Simulation summary

Ga4Al2P3Sb3 (P-4m2), +2.4% uniaxial strain along [110] / GLLB-SC / theoretical lowest direct band-gap energy E_dir: 0.603 eV
rhombohedral In7P6As (R3m, #160), +1.6% biaxial (0001) strain at constant perpendicular cell length / PBEsol / theoretical lowest direct band-gap energy E_dir: 0.156 eV
monoclinic PbCd3Se4 (Cm, #8), (100) in-plane biaxial strain of -2.4% / LDA / theoretical lowest direct band-gap energy E_dir: 1.421 eV
trigonal HfSnS2Se2 (P3m1, #156), +2% biaxial (0001) strain at constant perpendicular cell length / GW (G₀W₀@PBE) / theoretical lowest direct band-gap energy E_dir: 1.417 eV
trigonal Al5BN6 (P3m1, #156) / SCAN / theoretical lowest direct band-gap energy E_dir: 4.672 eV
rhombohedral Zn7S4Se3 (R3m, #160), ordered R3m structure with 43% unlike-atom pairs / LDA / theoretical lowest direct band-gap energy E_dir: 1.420 eV
rhombohedral Cd2SeTe (R3m, #160), (0001) in-plane biaxial strain of -1% / revPBE+D3(BJ) / theoretical lowest direct band-gap energy E_dir: 0.288 eV
rhombohedral Al2PAs (R3m, #160) / LDA / theoretical lowest direct band-gap energy E_dir: 2.118 eV